Computed values

We ran DFT (r2SCAN) on PbSn₂ZnSe₃S (P1, no. 1) (remark: doubtful: it includes the strain energy of another functional's geometry) and found that its energy of mixing from PbSn2ZnS4 and PbSn2ZnSe4 in the Cm structure is 6.233 meV/atom.
When PbSn₂ZnSe₂S₂ (P1, no. 1) is calculated with BEEF-vdW (remark: doubtful: it includes the strain energy of another functional's geometry), the energy of mixing from PbSn2ZnS4 and PbSn2ZnSe4 in the Cm structure is 2.588 meV/atom.